an isolated pair of neutral Br and Pt atoms, lowest electronic state found, head-on collision, by centre-of-mass energy by scalar-relativistic MP2 (remark: not checked against measurements) => internuclear separation at closest approach for E = 300 eV 0.936 Å, internuclear separation at closest approach for E = 1000 eV 0.693 Å, internuclear separation at closest approach for E = 3000 eV 0.510 Å
an isolated pair of neutral Al and Mn atoms, lowest electronic state found, head-on collision, by centre-of-mass energy by scalar-relativistic ωB97M-V (remark: not checked against measurements) => internuclear separation at closest approach for E = 1 eV 2.020 Å, internuclear separation at closest approach for E = 3 eV 1.745 Å, internuclear separation at closest approach for E = 10 eV 1.432 Å, internuclear separation at closest approach for E = 30 eV 1.163 Å, internuclear separation at closest approach for E = 100 eV 0.899 Å, internuclear separation at closest approach for E = 300 eV 0.658 Å
sulfur–technetium neutral-atom pair in isolation, lowest-energy state found, zero impact parameter, as a function of c.m. collision energy by scalar-relativistic LDA (remark: not checked against measurements) => internuclear separation at closest approach for E = 1000 eV 0.540 Å, internuclear separation at closest approach for E = 3000 eV 0.3689 Å
helium–technetium neutral-atom pair in isolation, lowest-energy state found, zero impact parameter, as a function of c.m. collision energy by scalar-relativistic Hartree-Fock (remark: not checked against measurements) => internuclear separation at closest approach for E = 1000 eV 0.2658 Å, internuclear separation at closest approach for E = 3000 eV 0.1492 Å
silicon–gold neutral-atom pair in isolation, lowest-energy state found, zero impact parameter, as a function of c.m. collision energy by scalar-relativistic PBE0 (remark: not checked against measurements) => internuclear separation at closest approach for E = 1 eV 1.725 Å, internuclear separation at closest approach for E = 3 eV 1.653 Å, internuclear separation at closest approach for E = 10 eV 1.501 Å, internuclear separation at closest approach for E = 30 eV 1.300 Å, internuclear separation at closest approach for E = 100 eV 1.049 Å, internuclear separation at closest approach for E = 300 eV 0.817 Å
sodium–chromium neutral-atom pair in isolation, lowest-energy state found, zero impact parameter, as a function of c.m. collision energy by scalar-relativistic CCSD(T) (remark: not checked against measurements) => internuclear separation at closest approach for E = 3000 eV 0.2615 Å
an isolated pair of neutral F and Os atoms, lowest electronic state found, head-on collision, by centre-of-mass energy by scalar-relativistic ωB97M-V (remark: not checked against measurements) => internuclear separation at closest approach for E = 300 eV 0.699 Å, internuclear separation at closest approach for E = 1000 eV 0.500 Å, internuclear separation at closest approach for E = 3000 eV 0.3414 Å
xenon–rhenium neutral-atom pair in isolation, lowest-energy state found, zero impact parameter, as a function of c.m. collision energy by scalar-relativistic LDA (remark: not checked against measurements) => internuclear separation at closest approach for E = 300 eV 1.015 Å, internuclear separation at closest approach for E = 1000 eV 0.758 Å, internuclear separation at closest approach for E = 3000 eV 0.558 Å
indium–gold neutral-atom pair in isolation, lowest-energy state found, zero impact parameter, as a function of c.m. collision energy by scalar-relativistic r2SCAN (remark: not checked against measurements) => internuclear separation at closest approach for E = 1 eV 1.971 Å, internuclear separation at closest approach for E = 3 eV 1.897 Å, internuclear separation at closest approach for E = 10 eV 1.740 Å, internuclear separation at closest approach for E = 30 eV 1.536 Å, internuclear separation at closest approach for E = 100 eV 1.268 Å, internuclear separation at closest approach for E = 300 eV 1.012 Å
an isolated pair of neutral Ar and Hg atoms, lowest electronic state found, head-on collision, by centre-of-mass energy by scalar-relativistic LDA (remark: not checked against measurements) => internuclear separation at closest approach for E = 1 eV 2.367 Å, internuclear separation at closest approach for E = 3 eV 2.064 Å, internuclear separation at closest approach for E = 10 eV 1.721 Å, internuclear separation at closest approach for E = 30 eV 1.422 Å, internuclear separation at closest approach for E = 100 eV 1.112 Å, internuclear separation at closest approach for E = 300 eV 0.861 Å
calcium–titanium neutral-atom pair in isolation, lowest-energy state found, zero impact parameter, as a function of c.m. collision energy by scalar-relativistic Hartree-Fock (remark: not checked against measurements) => internuclear separation at closest approach for E = 3000 eV 0.3209 Å
an isolated pair of neutral Mg and P atoms, lowest electronic state found, head-on collision, by centre-of-mass energy by scalar-relativistic CCSD(T) (remark: not checked against measurements) => internuclear separation at closest approach for E = 3000 eV 0.231 Å